First-principles data

When mobile electrons in triclinic ruthenium tetraphosphide is calculated with HSE06 with spin–orbit coupling, the (PF/τ)_max (300 K) is 17 ×10¹⁰ W/(m K² s), the (PF/τ)_max (600 K) is 38 ×10¹⁰ W/(m K² s) and the (PF/τ)_max (900 K) is 53 ×10¹⁰ W/(m K² s). When mobile electrons in Ba2SnSbAs (P2_1/m) is calculated with HSE06 with spin–orbit coupling, the (PF/τ)_max (300 K) is 3.0 ×10¹⁰ W/(m K² s), the (PF/τ)_max (600 K) is 9.7 ×10¹⁰ W/(m K² s) and the (PF/τ)_max (900 K) is 18 ×10¹⁰ W/(m K² s). When mobile electrons in strontium aluminosilicate (SrAl2Si2O8) (C2/c) is calculated with HSE06 with spin–orbit coupling, the (PF/τ)_max (300 K) is 2.9 ×10¹⁰ W/(m K² s), the (PF/τ)_max (600 K) is 7.9 ×10¹⁰ W/(m K² s) and the (PF/τ)_max (900 K) is 15 ×10¹⁰ W/(m K² s). We ran HSE06 with spin–orbit coupling on hole-type charge carriers in HgGeS (P3m1) and found that its (PF/τ)_max (300 K) is 45 ×10¹⁰ W/(m K² s), its (PF/τ)_max (600 K) is 100 ×10¹⁰ W/(m K² s) and its (PF/τ)_max (900 K) is 160 ×10¹⁰ W/(m K² s). When hole-type charge carriers in cubic rubidium hexabromotellurate is calculated with r²SCAN with spin–orbit coupling, the (PF/τ)_max (300 K) is 21 ×10¹⁰ W/(m K² s), the (PF/τ)_max (600 K) is 29 ×10¹⁰ W/(m K² s) and the (PF/τ)_max (900 K) is 31 ×10¹⁰ W/(m K² s). When hole-type charge carriers in BiGaO3 (R3c) is calculated with HSE06 with spin–orbit coupling, the (PF/τ)_max (300 K) is 32 ×10¹⁰ W/(m K² s), the (PF/τ)_max (600 K) is 55 ×10¹⁰ W/(m K² s) and the (PF/τ)_max (900 K) is 61 ×10¹⁰ W/(m K² s). When mobile electrons in Ti(AsO4)F (C2/c) is calculated with r²SCAN with spin–orbit coupling, the (PF/τ)_max (300 K) is 12 ×10¹⁰ W/(m K² s), the (PF/τ)_max (600 K) is 15 ×10¹⁰ W/(m K² s) and the (PF/τ)_max (900 K) is 16 ×10¹⁰ W/(m K² s). We ran HSE06 with spin–orbit coupling on holes in AuIn5S8 (F-43m) and found that its (PF/τ)_max (300 K) is 28 ×10¹⁰ W/(m K² s), its (PF/τ)_max (600 K) is 42 ×10¹⁰ W/(m K² s) and its (PF/τ)_max (900 K) is 48 ×10¹⁰ W/(m K² s). We ran r²SCAN with spin–orbit coupling on hole-type charge carriers in AgTiO(AsO4) (C2/c) (remark: The holes are so heavy that they may hop rather than move in bands, which the calculation assumes) and found that its (PF/τ)_max (300 K) is 11 ×10¹⁰ W/(m K² s), its (PF/τ)_max (600 K) is 11 ×10¹⁰ W/(m K² s) and its (PF/τ)_max (900 K) is 9.9 ×10¹⁰ W/(m K² s). When hole-type charge carriers in zinc dicyanamide (ZnC4N6) (Pnma) is calculated with HSE06 with spin–orbit coupling (remark: The holes are so heavy that they may hop rather than move in bands, which the calculation assumes), the (PF/τ)_max (300 K) is 12 ×10¹⁰ W/(m K² s), the (PF/τ)_max (600 K) is 12 ×10¹⁰ W/(m K² s) and the (PF/τ)_max (900 K) is 12 ×10¹⁰ W/(m K² s). When hole-type charge carriers in SrLuCuS3 (Cmcm) is calculated with r²SCAN with spin–orbit coupling, the maximum PF/τ at room temperature with a Seebeck coefficient of at least 100 μV/K in magnitude is 9.3 ×10¹⁰ W/(m K² s). When mobile electrons in CsCuS4 (P2_12_12_1) is calculated with HSE06 with spin–orbit coupling, the (PF/τ)_max (300 K) is 33 ×10¹⁰ W/(m K² s), the (PF/τ)_max (600 K) is 34 ×10¹⁰ W/(m K² s) and the (PF/τ)_max (900 K) is 31 ×10¹⁰ W/(m K² s). When holes in Mg4CdS5 (I-4m2) is calculated with HSE06 with spin–orbit coupling, the (PF/τ)_max (300 K) is 15 ×10¹⁰ W/(m K² s), the (PF/τ)_max (600 K) is 30 ×10¹⁰ W/(m K² s) and the (PF/τ)_max (900 K) is 41 ×10¹⁰ W/(m K² s). When mobile electrons in Cu2GaBS4 (I-4) is calculated with HSE06 with spin–orbit coupling, the (PF/τ)_max (300 K) is 15 ×10¹⁰ W/(m K² s), the (PF/τ)_max (600 K) is 44 ×10¹⁰ W/(m K² s) and the (PF/τ)_max (900 K) is 72 ×10¹⁰ W/(m K² s). We ran HSE06 with spin–orbit coupling on mobile electrons in Zr2Pt2AlSb (I-42d) and found that its (PF/τ)_max (300 K) is 12 ×10¹⁰ W/(m K² s), its (PF/τ)_max (600 K) is 30 ×10¹⁰ W/(m K² s) and its (PF/τ)_max (900 K) is 51 ×10¹⁰ W/(m K² s). When electrons in BaMg2(AsO4)2 (R-3) is calculated with HSE06 with spin–orbit coupling, the (PF/τ)_max (300 K) is 2.7 ×10¹⁰ W/(m K² s), the (PF/τ)_max (600 K) is 7.5 ×10¹⁰ W/(m K² s) and the (PF/τ)_max (900 K) is 13 ×10¹⁰ W/(m K² s).